| compound | symmetry | system | functional | remark | binding energy of the solute–vacancy pair (positive values mean binding) [eV] |
|---|---|---|---|---|---|
| CNb | Fm-3m, no. 225 | vacancy-mediated migration of Si, on the Nb sublattice, in a pair with one Nb vacancy | optB86b-vdW on r2SCAN geometries | not checked against measurements | 0.02 |
| AlNi | Pm-3m, no. 221 | vacancy-mediated migration of Cd, on the Ni sublattice, in a pair with one Ni vacancy | PBEsol on r2SCAN geometries | not checked against measurements | 0.12 |